Simulation summary

We ran r2SCAN+rVV10 on IrCr3 in Pm-3n ((001) plane strained biaxially by -1.5%) and found that its mean density of states in a window of roughly ±0.2 eV centred on EF is 1.389 states/eV per atom, its strain-induced change in total energy is 9.600 meV per atom and its mean in-plane stress σ∥ (positive = tensile) is -8.599 GPa.
When Bi2ThLi2 in P-3m1 (pressurized to 2 GPa) is calculated with HSE06 hybrid DFT, the calculated bandgap is 0.59 eV.
We ran SCAN on AlB4P3As2 in R3m and found that its volume per atom is 14.0 A^3/atom.
We ran r2SCAN meta-GGA on ZnMnS2 in P3m1 (antiferromagnetic order between adjacent (10-11) planes) and found that its largest on-site spin moment is 4.300 μ_B and its total energy relative to the ferromagnetically initialized calculation is -125.8 meV per Mn atom.
We ran r2SCAN meta-GGA on Pd4Ca2As3Sb in P-4m2 and found that its mass density is 7.116 g/cm3, its average nearest-neighbor distance is 2.662 Å, its unit cell dimension a is 4.306 Å, its c is 10.73 Å and its Ca-site bond length averaged over the 18 nearest neighbours is 3.442 Å.
We ran rev-vdW-DF2 on SbAs3Se2Te4 in Pm and found that its volume per atom is 27.7 A^3/atom.
We ran r2SCAN meta-GGA on Al3BAs3Sb in Amm2 (uniaxial [001] strain of -3%) and found that its calculated bandgap is 1.00 eV.
When Rh5Hf in Cmmm ((001) plane strained biaxially by -1%) is calculated with HSE12s, the mean density of states in a window of roughly ±0.2 eV centred on EF is 0.674 states/eV per atom, the strain-induced change in total energy is 3.806 meV per atom and the mean in-plane stress σ∥ (positive = tensile) is -4.336 GPa.
We ran GGA-PBEsol on RbK2P in P4/mmm (P4/mmm order with 67% unlike pairs) and found that its mean density of states in a window of roughly ±0.4 eV centred on EF is 0.414 states/eV per atom, its Γ-point frequency of the computational cell's topmost phonon branch is 165.5 1/cm and its E − E(Fm-3m ordering) is 206.9 meV per atom.
We ran optB88-vdW on Mo3W3Si2 in R32 and found that its calculated bandgap is 0.00 eV.
We ran GGA-PBEsol on Sn2Mg4S3Se3 in Cm and found that its Mg-site bond length averaged over the 6 nearest neighbours is 2.729 Å.
When TiHf3C2S2 in P-3m1 is calculated with DFT-LDA (remark: doubtful: it includes the strain energy of another functional's geometry), the E_f is -1.55 eV per atom.
We ran r2SCAN meta-GGA on lithium monouranate in Cmmm (remark: doubtful) and found that its unit cell dimension a is 6.118 Å.
We ran PBEsol+D3 on BeRbSb in P6_3/mmc and found that its E_f is -0.20 eV per atom.
We ran DFT-LDA on Ti2ZrSe4Te2 in P-3m1 and found that its mean density of states in a window of roughly ±0.2 eV centred on EF is 0.331 states/eV per atom.
We ran PET-OMAD-S (machine-learned potential) on Al4Ga2N3As3 in P3m1 and found that its volume per atom is 16.1 A^3/atom.
We ran mTASK on Ti2Sn in P63/mmc and found that its mean density of states in a window of roughly ±0.2 eV centred on EF is 0.316 states/eV per atom.
We ran DFT-LDA on CdRhCo2C in P4/mmm and found that its mean density of states in a window of roughly ±0.2 eV centred on EF is 0.863 states/eV per atom, its spin polarisation in the vicinity of the Fermi level is -59.34 % and its largest on-site spin moment is 0.482 μ_B.
We ran r2SCAN meta-GGA on AuPd7 in Fm-3m and found that its volume per atom is 15.3 A^3/atom.
When HfNb2MoC4 in C2/m (+1.5% uniaxial strain along [001]) is calculated with LAK, the mean density of states in a window of roughly ±0.2 eV centred on EF is 0.391 states/eV per atom.
When Bi2Ba3O7 in I4/mmm (under biaxial strain of +3% in the (001) plane, other dimensions fixed) is calculated with r2SCAN meta-GGA, the mean density of states in a window of roughly ±0.4 eV centred on EF is 0.146 states/eV per atom, the strain-induced change in total energy is 20.89 meV per atom and the mean in-plane stress σ∥ (positive = tensile) is 6.082 GPa.
We ran HISS on BiSnAu in R-3m and found that its mean density of states in a window of roughly ±0.2 eV centred on EF is 0.382 states/eV per atom.
When TlAuPd2 in P4_2/mmc is calculated with WC, the mean density of states in a window of roughly ±0.4 eV centred on EF is 0.380 states/eV per atom.
We ran r2SCAN+SOC on MoVTa3C5 in Cm (remark: doubtful: it includes the strain energy of another functional's geometry) and found that its E_f is -0.53 eV per atom.